At the r2SCAN+rVV10 level, monoclinic C<sub>23</sub>H<sub>28</sub>N<sub>2</sub>O<sub>5</sub> (C2) shows a distance to the convex hull of 148 meV atom⁻¹, a cohesive energy (E<sub>coh</sub>) of 4.84 eV atom⁻¹ and a density of 1.33 g/cm3.